First-principles data

Crystal & Symmetry & Case & Theory & Remark & Result \\
\hline
L12 Al3Sc & Pm-3m & Au on Al's site & RPBE & not checked against measurements & relaxation volume 1.2 Å3; (dE_f/dε_∥)_min over orientations, (001) biaxial strain, tension positive -30 meV/%; (dE_f/dε_∥)_max over orientations, (001) biaxial strain, tension positive 0 meV/%; rate of change of the formation energy with uniaxial-stress tensile strain along [100], lowest value over orientations -12 meV/%; maximum ∂E$_{form}$/∂ε over orientations, uniaxial tension along [100] with lateral relaxation 13 meV/% \\
reaction SnO(OH)(g) + e⁻ → SnO(g) + OH⁺(g) + 2e⁻ & - & - & CCSD(T)//ωB97X-D3(BJ) & not checked against measurements & 0 K thermochemical threshold energy 14.66 eV \\
amorphous Ga2O3 & - & Ga atom (neighbours O at 1.89, 1.90, 1.94, 1.95 and 1.95 Å; nearest metal Ga at 2.89 Å; 4.93 Å from the defect) at an O vacancy (charge +1; the missing O was bonded to 3 Ga; nearest metals Ga at 1.8 Å, Ga at 1.9 Å, Ga at 2.2 Å, Ga at 3.4 Å and Ga at 3.5 Å) & r²SCAN & a learned potential made the glass; this form is never the stable one in HSE06 & spin-up minus spin-down s-electron count in the atomic PAW sphere 0.003 electrons; p spin population ρ$_{p}$ inside the atom's PAW sphere 0.003 electrons; spin-up minus spin-down d occupation in the atom's PAW sphere 0.001 electrons \\
the Σ59 (3 3 10)[1-10] symmetric tilt grain boundary in bcc W & - & - & PBEsol with spin–orbit coupling + Landauer transport & the same calculation in r2SCAN missed its lab check & resistance-area product 1.68 fΩ m²; electron reflection coefficient R (mean) 57.4 %; Landauer conductance per unit area 0.3423 ×10¹⁵ S/m² \\
dissociative electron ionisation of an isolated ZrF(OH)$_{2}$ molecule into Zr(OH)$_{2}$⁺, atomic fluorine and 2 outgoing electrons & - & - & ωB97M-V//ωB97X-D3(BJ) & not checked against measurements & 0 K thermochemical threshold energy 13.05 eV \\
Hf in place of one Si atom in the top plane of the Si-terminated MnP-type RhSi(011) surface & - & b < a < c setting & r2SCAN+rVV10 on rescaled rev-vdW-DF2 geometries & the same calculation in rev-vdW-DF2 missed its lab check on pure metals & energy to replace one silicon atom with hafnium using the elemental solids as reservoirs 0.43 eV \\
LuNi$_{4}$Sn & F-43m, No. 216 & after r2SCAN structural relaxation & HSE06 + Boltzmann transport with a constant mean free path & the same calculation in r2SCAN missed its lab check & ordinary Hall coefficient for ω$_{cτ}$ ≪ 1 at 295 K (R$_{H}$ < 0 for electrons) 2.04 ×10⁻¹⁰ m³/C \\
low-density non-crystalline InGaZnO$_{4}$ (mass density 4.75 g/cm³) & - & Zn atom (neighbours O at 1.80, 1.88 and 2.09 Å; nearest metal Ga at 2.83 Å; 2.53 Å from the defect) at an O vacancy (charge +2; the missing O was bonded to 1 In and 2 Zn; nearest metals In at 2.3 Å, Zn at 2.5 Å, Zn at 2.8 Å, Ga at 3.2 Å and Ga at 3.4 Å) & r2SCAN ΔSCF & not checked against measurements; a learned potential made the glass; without the cell's charged background, about 0.2 eV higher per unit of positive charge & XPS chemical shift ΔE$_{b}$ of the Zn 2p level relative to its mean in the defect-free film 1.62 eV \\
free-standing ZrO$_{2}$ slab (parent phase: tetragonal P42/nmc, orientation: (100), cation layers: 5) & - & 3.6 x 3.6 x 5.2 Å reference cell for hkl, uncovered surfaces & LDA on r2SCAN+rVV10 geometries & not checked against measurements & specific surface energy (mean of both faces) 1.7 J m-2; energy with respect to the bulk monoclinic (P21/c) phase 867.7 meV per cation; bulk energy difference ΔE, parent phase minus monoclinic (P21/c) phase 54.7 meV per cation; magnitude of the vacuum-level step across the film 0.00 eV \\
splitting of surface-bound OH into adsorbed hydrogen and oxygen atoms on Si-terminated NiSi$_{2}$(111) & - & - & r2SCAN+rVV10//rev-vdW-DF2 & the same calculation in rev-vdW-DF2 missed its lab check & activation energy (E$_{a}$) relative to the adsorbed reactant state 1.67 eV \\
Heusler Ni2HfAl & Fm-3m & r2SCAN structure & PBEsol + Boltzmann transport with a constant mean free path & not checked against measurements & transverse orbital magnetoresistance ratio averaged over three axes for field times mean free path of 100 T nm 1.2 %; transverse orbital magnetoresistance ratio averaged over three axes for field times mean free path of 1000 T nm 39 %; orbital Δρ/ρ (B ∥ I, three-axis average, Bℓ = 100 T nm) 0.72 %; orbital Δρ/ρ (B ∥ I, three-axis average, Bℓ = 1000 T nm) 11 % \\
gas-phase ligand exchange WOCl4 + Al(N(CH3)2)3 → WO(N(CH3)2)Cl3 + Al(N(CH3)2)2Cl & - & - & ωB97M-V//ωB97X-D3(BJ) & not checked against measurements & 298 K reaction enthalpy -110.3 kJ/mol; ΔG of reaction at 100 °C and 1 bar -121.0 kJ/mol; ΔG of reaction at 200 °C and 1 bar -123.5 kJ/mol; ΔG of reaction at 300 °C and 1 bar -125.9 kJ/mol; ΔG of reaction at 400 °C and 1 bar -128.3 kJ/mol \\
a-SiO$_{2}$ (4.1 Si-CH$_{3}$/nm²) & - & C atom (in a molecule with no bond to the surface; bonded to 2 H, N and C) of intact adsorbed (3-aminopropyl)triethoxysilane, surface concentration Γ = 0.69 nm⁻² & r2SCAN ΔSCF on r2SCAN+rVV10 geometries & its lab check passed, but had no case like this; one small patch, and a learned potential made the glass & binding energy E$_{b}$ of the carbon 1s level with respect to the vacuum level of the surface without adsorbates (calibrated to one measured line) 289.95 eV \\
perovskite SrTiO3 with 1 La for Sr and 1 Al for Ti in 4 formula units & - & lowest arrangement found, (001) film at +1% biaxial strain, space group P1 & HSE06 on r2SCAN+rVV10 geometries & not checked against measurements; for one orientation of the dopants & theoretical energy gap 3.5 eV \\
hydrogen-covered AlN(000-1) & - & reaction Ga(CH3)3(g) + H* → Ga(CH3)2* + CH4(g) (exchange with a surface group; the molecule's C atom bonds to the surface group's H atom, and the rest of the molecule stays on the surface) at a surface N atom, θ_H = 0.75 ML, cell area 1.00 nm² & rev-vdW-DF2//r2SCAN+rVV10 & not checked against measurements; includes a rearrangement after desorption & E$_{des}$ (product) -0.08 eV \\
Ru(0001)-(2×2) with 0.25 ML of O in hcp sites & - & O atom (in O2Ru; bonded to Ru) of reacted RuO4 (split into O2Ru (on Ru) and 2 × O (on Ru)), surface concentration Γ = 0.99 nm⁻² & r2SCAN on r2SCAN+rVV10 geometries & other products may be lower & Q$_{Bader}$ of O (ground state) -0.58 e; q$_{Bader}$(O) with the core hole (hole charge included) -0.49 e; gain in QTAIM electron population of the adsorbate due to the core hole (exaggerates the charge transfer) 0.98 \\
amorphous In-Ga-O with In:Ga = 1:1 & - & O atom (bonded to 4 In; 3.53 Å from the defect) at interstitial H (charge -1; as H on metal; nearest metals Ga at 1.5 Å, In at 1.9 Å, In at 3.1 Å, Ga at 3.2 Å and Ga at 3.2 Å) & r²SCAN & such values missed their lab check; a learned potential made the glass; usually not the lowest form at this charge; the sign means little, as η is near 1 & NQCC C_Q for ¹⁷O 2.61 MHz; electric field gradient asymmetry parameter 0.98 \\
aqueous oxidation of the Si-Si bond of Si(OSiH3)3-SiH3 (a cluster model of silicon under its native oxide) by peracetic acid & - & 3 extra explicit H2O, [etchant] = 1 M, multistep oxidation pathway & ωB97M-V/C-PCM//B3LYP-D4 & this method missed its lab check & Gibbs free energy barrier at 25 °C (largest rise from the reactants or any preceding minimum) 96.8 kJ/mol; log10(k$_{Eyring}$/s⁻¹) per bond at 25 °C with 1 mol/L etchant -4.2 \\
H/O/TiN(111) with a full O layer on the next-layer N sites and an H:O ratio of 1:3, H sitting on O & - & bis(cyclopentadienyl)dihydridomolybdenum adsorbed, 0.93 nm² supercell & rev-vdW-DF2//r2SCAN+rVV10 & not checked against measurements & ΔE$_{ads}$ for the molecularly adsorbed state (negative = stable) -0.97 eV \\
gaseous WCl5(C2H4) & - & name: pentachloro(ethylene)tungsten & ωB97M-V//ωB97X-D3(BJ) & - & W-centred 5d character of the orbital holding the additional electron in the structurally relaxed anion 67 %; Cl-centred 3p character of the orbital holding the additional electron in the structurally relaxed anion 30 %; rms radius of the added electron's orbital at the anion equilibrium geometry 1.7 angstrom \\
step SiIN(C(CH$_{3}$)(NCH(CH$_{3}$)$_{2}$))(CH(CH$_{3}$)$_{2}$)(ad) → SiN(C(CH$_{3}$)(NCH(CH$_{3}$)$_{2}$))(CH(CH$_{3}$)$_{2}$)(ad) + I(ad) at the Ni-terminated (100) face of δ-phase Ni$_{2}$Si (axis convention b < a < c) & - & - & harmonic transition-state theory on RPBE//rev-vdW-DF2 & the barrier may be too low, as DFT didn't follow the whole path & log₁₀ of the forward rate constant k$_{f}$ (s⁻¹) at 200 °C 12.2; log₁₀ of the forward rate constant k$_{f}$ (s⁻¹) at 300 °C 12.2; log₁₀ of the forward rate constant k$_{f}$ (s⁻¹) at 400 °C 12.3 \\
amorphous mixed oxide of indium, gallium and zinc in the atomic proportions 2:2:1 & - & O atom (bonded to 2 In and 2 Zn at 1.92 to 2.13 Å), non-defective cell, melt-quench realization 1 & HSE06 on r2SCAN geometries & such values missed their lab check; a learned potential made the glass & NQCC C_Q for ¹⁷O 1.59 MHz \\
cubic Sc2O3 & Ia-3 & N on O's site next to a vacancy of O, charge -1, atom: O with 4 Sc at 2.06 to 2.17 Å, 2.8 Å from the defect & PBEsol ΔSCF on r2SCAN geometries & such values missed their lab check & O 1s BE shift vs. pristine crystal -0.36 eV \\
adsorbate-free α-Al$_{2}$O$_{3}$(0001) & - & ordered monolayer of the phosphonic acid C18H39O3P (R-PO(OH)2 → RPO3H* + H*, R = octadecyl, H* on a surface anion) & rev-vdW-DF2 & not checked against measurements; a small difference, which magnifies errors; at one density or more, protons moved, so the layer isn't quite the equation's product; at one density or more, includes a rearrangement of the surface & ΔE$_{rxn}$ per additional molecule for a coverage change from 2.56 to 3.41 nm⁻² (exothermic if negative) -2.9 eV; ΔE$_{rxn}$ per additional molecule for a coverage change from 3.41 to 5.11 nm⁻² (exothermic if negative) -4.3 eV \\